bare tetragonal SrTiO3(001), SrO-ended, ordered monolayer of C6H6O (R-OH → RO* + H*, R = phenyl, H* on a surface anion), 3.3 molecules per nm², 1 per cell
functional: r²SCAN+rVV10 on rev-vdW-DF2 geometries
remark: not checked against measurements
reaction energy per molecule (from the uncoated surface and the gas, negative if favourable): -2.02 eV

bare RuAl(110), ordered monolayer of the alkyne C10H18 (R-C≡CH → RCC* + ½ H2, R = octyl), 3.19 molecules per nm², 2 per cell
functional: BEEF-vdW on rev-vdW-DF2 geometries
remark: not checked against measurements; r2SCAN+rVV10's magnetism here may be an artefact
reaction energy per molecule (from the uncoated surface and the gas, negative if favourable): -2.05 eV
work function of the uncoated surface: 4.91 eV

unpassivated (110) face of rutile-structured SnO2, ordered monolayer of the alcohol C12H26O (R-OH → RO* + H*, R = dodecyl, H* on a surface anion), areal density 2.33 nm⁻², 1-molecule supercell
functional: optB88-vdW on rev-vdW-DF2 geometries
remark: not checked against measurements; sensitive to the slab's thickness
reaction energy per molecule (from the uncoated surface and the gas, negative if favourable): -3.20 eV

clean Ag(111), ordered monolayer of the alkyne C14H26 (R-C≡CH → RCC* + ½ H2, R = dodecyl), areal density 4.63 nm⁻², 1-molecule supercell
functional: r²SCAN+rVV10 on rev-vdW-DF2 geometries
remark: not checked against measurements
reaction energy per molecule (from the uncoated surface and the gas, negative if favourable): -1.20 eV
work function of the uncoated surface: 4.53 eV

α-quartz SiO2(10-10) with 7.6 vicinal silanols per nm², ordered monolayer of the aminosilane C22H49NSi (O-H* + R-SiMe2(NMe2) → O-SiMe2R* + HNMe2, R = octadecyl), 2.55 molecules per nm², 2 per cell
functional: rev-vdW-DF2
remark: not checked against measurements
reaction energy per molecule (from the uncoated surface and the gas, negative if favourable): -1.91 eV
reaction energy per area (from the uncoated surface and the gas, negative if favourable): -4.9 eV/nm²

clean Au(111), ordered monolayer of the alcohol C18H38O (R-OH → RO* + ½ H2, R = octadecyl), areal density 5.49 nm⁻², 2-molecule supercell
functional: rev-vdW-DF2
remark: not checked against measurements; without the herringbone reconstruction
reaction energy per molecule (from the uncoated surface and the gas, negative if favourable): -0.63 eV
reaction energy per area (from the uncoated surface and the gas, negative if favourable): -3.5 eV/nm²
work function of the uncoated surface: 5.48 eV

bare (100)-oriented ZrN surface, ordered monolayer of the phosphonic acid C4H11O3P (R-PO(OH)2 → RPO3H* + ½ H2, R = butyl), areal density 3.82 nm⁻², 2-molecule supercell
functional: r²SCAN+rVV10 on rev-vdW-DF2 geometries
remark: not checked against measurements
reaction energy per molecule (from the uncoated surface and the gas, negative if favourable): -4.44 eV
work function of the uncoated surface: 2.29 eV

clean Co(0001), ordered monolayer of the carboxylic acid C12H22O2 (R-COOH → RCOO* + ½ H2, R = undec-10-enyl), areal density 3.81 nm⁻², 1-molecule supercell
functional: r²SCAN+rVV10 on rev-vdW-DF2 geometries
remark: not checked against measurements
reaction energy per molecule (from the uncoated surface and the gas, negative if favourable): -1.93 eV
work function of the uncoated surface: 5.12 eV

bare Ni(111), ordered monolayer of the phosphonic acid C12H24F3O3P (R-PO(OH)2 → RPO3H* + ½ H2, R = 12,12,12-trifluorododecyl), 3.21 molecules per nm², 1 per cell
functional: rev-vdW-DF2
remark: not checked against measurements
reaction energy per molecule (from the uncoated surface and the gas, negative if favourable): -2.41 eV
reaction energy per area (from the uncoated surface and the gas, negative if favourable): -7.7 eV/nm²
work function of the uncoated surface: 5.38 eV

unpassivated (110) face of rutile-structured TiO2, ordered monolayer of the sulfonic acid C12H26O3S (R-SO3H → RSO3* + H*, R = dodecyl, H* on a surface anion), areal density 5.23 nm⁻², 2-molecule supercell
functional: r²SCAN+rVV10 on rev-vdW-DF2 geometries
remark: not checked against measurements; sensitive to the slab's thickness; not every molecule is bonded to the surface; protons moved, so the layer isn't quite the equation's product
reaction energy per molecule (from the uncoated surface and the gas, negative if favourable): -2.60 eV

clean Pt(111), ordered monolayer of the phosphonic acid C6H7O3P (R-PO(OH)2 → RPO3* + H2, R = phenyl), areal density 5 nm⁻², 2-molecule supercell
functional: BEEF-vdW on rev-vdW-DF2 geometries
remark: not checked against measurements
reaction energy per molecule (from the uncoated surface and the gas, negative if favourable): 0.54 eV
work function of the uncoated surface: 5.91 eV

bare rutile GeO2(110), ordered monolayer of the sulfonic acid C6H6O3S (R-SO3H → RSO3* + H*, R = phenyl, H* on a surface anion), 3.74 molecules per nm², 2 per cell
functional: rev-vdW-DF2
remark: not checked against measurements; sensitive to the slab's thickness
reaction energy per molecule (from the uncoated surface and the gas, negative if favourable): -2.25 eV
reaction energy per area (from the uncoated surface and the gas, negative if favourable): -8.4 eV/nm²

bare WC(0001), ending in W, ordered monolayer of the phosphonic acid C6H7O3P (R-PO(OH)2 → RPO3H* + ½ H2, R = phenyl), areal density 4.55 nm⁻², 2-molecule supercell
functional: rev-vdW-DF2
remark: not checked against measurements
reaction energy per molecule (from the uncoated surface and the gas, negative if favourable): -3.35 eV
reaction energy per area (from the uncoated surface and the gas, negative if favourable): -15.2 eV/nm²
work function of the uncoated surface: 5.12 eV

monoclinic ZrO2(-111) hydroxylated to 4.5 bridging OH nm⁻², ordered monolayer of the aminosilane C14H16F17NSi (O-H* + R-SiMe2(NMe2) → O-SiMe2R* + HNMe2, R = 1H,1H,2H,2H-perfluorodecyl), areal density 2.25 nm⁻², 1-molecule supercell
functional: r²SCAN+rVV10 on rev-vdW-DF2 geometries
remark: not checked against measurements
reaction energy per molecule (from the uncoated surface and the gas, negative if favourable): -1.69 eV

bare (110)-oriented NiAl surface, ordered monolayer of the phosphonic acid C11H23O3P (R-PO(OH)2 → RPO3H* + ½ H2, R = undec-10-enyl), areal density 3.46 nm⁻², 2-molecule supercell
functional: rev-vdW-DF2
remark: not checked against measurements
reaction energy per molecule (from the uncoated surface and the gas, negative if favourable): -3.04 eV
reaction energy per area (from the uncoated surface and the gas, negative if favourable): -10.5 eV/nm²
work function of the uncoated surface: 4.92 eV

clean Ta(110), ordered monolayer of the thiol C12H10S (R-SH → RS* + ½ H2, R = biphenyl-4-yl), areal density 3.72 nm⁻², 2-molecule supercell
functional: r²SCAN+rVV10 on rev-vdW-DF2 geometries
remark: not checked against measurements; a packing with broken molecules is lower, so the layer may not last
reaction energy per molecule (from the uncoated surface and the gas, negative if favourable): -3.70 eV

clean Rh(111), ordered monolayer of the phosphonic acid C8H19O3P (R-PO(OH)2 → RPO3* + H2, R = octyl), areal density 3.22 nm⁻², 1-molecule supercell
functional: optB88-vdW on rev-vdW-DF2 geometries
remark: not checked against measurements
reaction energy per molecule (from the uncoated surface and the gas, negative if favourable): -1.71 eV

bare La2O3(0001) in its hexagonal polymorph, ordered monolayer of the carboxylic acid C5H10O2 (R-COOH → RCOO* + H*, R = butyl, H* on a surface anion), areal density 3.74 nm⁻², 2-molecule supercell
functional: BEEF-vdW on rev-vdW-DF2 geometries
remark: not checked against measurements; includes a rearrangement of the surface
reaction energy per molecule (from the uncoated surface and the gas, negative if favourable): -1.77 eV

bare Ti(0001), ordered monolayer of the amine C6H7N (R-NH2 → RNH2*, R = phenyl), 4.49 molecules per nm², 2 per cell
functional: BEEF-vdW on rev-vdW-DF2 geometries
remark: not checked against measurements; r2SCAN+rVV10's magnetism here may be an artefact; not every molecule is bonded to the surface; a ring has leant over, and binds through its carbons; without spin, though the layer may be magnetic
reaction energy per molecule (from the uncoated surface and the gas, negative if favourable): -1.53 eV

clean Al(111), ordered monolayer of the amine C8H19N (R-NH2 → RNH2*, R = octyl), areal density 4.84 nm⁻², 1-molecule supercell
functional: optB88-vdW on rev-vdW-DF2 geometries
remark: not checked against measurements; a thicker slab binds a little more weakly
reaction energy per molecule (from the uncoated surface and the gas, negative if favourable): -1.47 eV

bare wurtzite ZnO(10-10), ordered monolayer of the phosphonic acid C12H11O3P (R-PO(OH)2 → RPO3H* + H*, R = biphenyl-4-yl, H* on a surface anion), 3.98 molecules per nm², 2 per cell
functional: r²SCAN+rVV10 on rev-vdW-DF2 geometries
remark: not checked against measurements; protons moved, so the layer isn't quite the equation's product
reaction energy per molecule (from the uncoated surface and the gas, negative if favourable): -3.87 eV

dimerized Ge(100)-(2×1) with each dimer atom's dangling bond saturated by one H, ordered monolayer of the alkene C13H24 (Ge-H* + R-CH=CH2 → Ge-CH2CH2R*, R = undec-10-enyl), areal density 3.13 nm⁻², 1-molecule supercell
functional: optB88-vdW on rev-vdW-DF2 geometries
remark: not checked against measurements
reaction energy per molecule (from the uncoated surface and the gas, negative if favourable): -2.60 eV

clean Re(0001), ordered monolayer of the carboxylic acid C9H18O2 (R-COOH → RCOO* + ½ H2, R = octyl), areal density 5.08 nm⁻², 1-molecule supercell
functional: rev-vdW-DF2
remark: not checked against measurements
reaction energy per molecule (from the uncoated surface and the gas, negative if favourable): -2.05 eV
reaction energy per area (from the uncoated surface and the gas, negative if favourable): -10.4 eV/nm²
work function of the uncoated surface: 5.26 eV

bare TiC(100), ordered monolayer of the carboxylic acid C9H18O2 (R-COOH → RCOO* + ½ H2, R = octyl), 3.57 molecules per nm², 1 per cell
functional: rev-vdW-DF2
remark: not checked against measurements
reaction energy per molecule (from the uncoated surface and the gas, negative if favourable): -1.63 eV
reaction energy per area (from the uncoated surface and the gas, negative if favourable): -5.8 eV/nm²
work function of the uncoated surface: 4.68 eV

bare TiN(100), ordered monolayer of the alcohol C8H18O (R-OH → RO* + ½ H2, R = octyl), 4.48 molecules per nm², 2 per cell
functional: r²SCAN+rVV10 on rev-vdW-DF2 geometries
remark: not checked against measurements
reaction energy per molecule (from the uncoated surface and the gas, negative if favourable): -2.07 eV
work function of the uncoated surface: 2.79 eV

clean Ru(0001), ordered monolayer of the sulfonic acid C6H6O3S (R-SO3H → RSO3* + ½ H2, R = phenyl), areal density 3.17 nm⁻², 1-molecule supercell
functional: rev-vdW-DF2
remark: not checked against measurements
reaction energy per molecule (from the uncoated surface and the gas, negative if favourable): -1.98 eV
reaction energy per area (from the uncoated surface and the gas, negative if favourable): -6.3 eV/nm²
work function of the uncoated surface: 5.35 eV

clean Cu(110), ordered monolayer of the thiol C10H5F17S (R-SH → RS* + ½ H2, R = 1H,1H,2H,2H-perfluorodecyl), areal density 2.79 nm⁻², 1-molecule supercell
functional: optB88-vdW on rev-vdW-DF2 geometries
remark: not checked against measurements; without the metal adatoms that real thiolates bind; a thicker slab binds a little more weakly
reaction energy per molecule (from the uncoated surface and the gas, negative if favourable): -2.62 eV

clean W(110), ordered monolayer of the phosphonic acid C11H23O3P (R-PO(OH)2 → RPO3H* + ½ H2, R = undec-10-enyl), areal density 4.04 nm⁻², 2-molecule supercell
functional: optB88-vdW on rev-vdW-DF2 geometries
remark: not checked against measurements
reaction energy per molecule (from the uncoated surface and the gas, negative if favourable): -3.96 eV

bare m-HfO2(-111) surface, ordered monolayer of the phosphonic acid C6H2F5O3P (R-PO(OH)2 → RPO3H* + H*, R = pentafluorophenyl, H* on a surface anion), areal density 3.44 nm⁻², 3-molecule supercell
functional: rev-vdW-DF2
remark: not checked against measurements
reaction energy per molecule (from the uncoated surface and the gas, negative if favourable): -3.48 eV
reaction energy per area (from the uncoated surface and the gas, negative if favourable): -11.9 eV/nm²

bare (10-10)-oriented GaN surface, ordered monolayer of the amine C8H19N (R-NH2 → RNH2*, R = octyl), areal density 2.43 nm⁻², 2-molecule supercell
functional: rev-vdW-DF2
remark: not checked against measurements; protons moved, so the layer isn't quite the equation's product
reaction energy per molecule (from the uncoated surface and the gas, negative if favourable): -2.42 eV
reaction energy per area (from the uncoated surface and the gas, negative if favourable): -5.9 eV/nm²

4H-polytype SiC(0001) with every topmost Si atom bearing one OH, ordered monolayer of the aminosilane C15H35NSi (O-H* + R-SiMe2(NMe2) → O-SiMe2R* + HNMe2, R = undecyl), areal density 2.04 nm⁻², 1-molecule supercell
functional: BEEF-vdW on rev-vdW-DF2 geometries
remark: not checked against measurements; on the hexagonally stacked one of this polytype's two terraces
reaction energy per molecule (from the uncoated surface and the gas, negative if favourable): -0.76 eV

uncovered β-Ga2O3 (010) surface, ordered monolayer of the amine C10H6F17N (R-NH2 → RNH2*, R = 1H,1H,2H,2H-perfluorodecyl), areal density 1.46 nm⁻², 1-molecule supercell
functional: rev-vdW-DF2
remark: not checked against measurements; the uncoated surface has a lower, rebuilt form
reaction energy per molecule (from the uncoated surface and the gas, negative if favourable): -2.65 eV
reaction energy per area (from the uncoated surface and the gas, negative if favourable): -3.9 eV/nm²